wurtzite AlN with Gd on 33.3% of the cation sites, (0001) film at +3% biaxial strain, one quasi-random Al32Gd16N48 cell by DFT (LDA) (remark: not checked against measurements) → ε⊥(0) relative to c at fixed strain 11.80, εzz (static, z ∥ c) at constant strain 15.74
bare TiN(100), O atom (bonded to H and C, and to Ti of the surface) of intact adsorbed MeOH, coverage 0.86 per nm² by PBEsol ΔSCF on r²SCAN+rVV10 geometries (remark: not checked against measurements) → core-level O 1s binding-energy shift (relative to O bonded to H and C in gaseous MeOH, after adding the adsorbate-free surface's work function) -1.95 eV
6-cation-layer α-Al2O3(11-20) slab (corundum, R-3c) in vacuum, bare slab, Miller indices for a 4.8 × 4.8 × 13.0 Å cell by PBEsol in Quantum ESPRESSO on r²SCAN+rVV10 geometries (remark: not checked against measurements) → surface energy per unit area (mean of both faces) 2.22 J/m^2
bare Ru(0001), HfCl4 adsorbed on a full inhibitor layer of bis(dimethylamino)dimethylsilane (bound by SiMe2(NMe2)2 → SiC6H17N2* + ½ H2; 1.9 per nm²), 1.57 nm² cell by rev-vdW-DF2//r²SCAN+rVV10 (remark: not checked against measurements) → molecular adsorption energy (negative if bound) -0.63 eV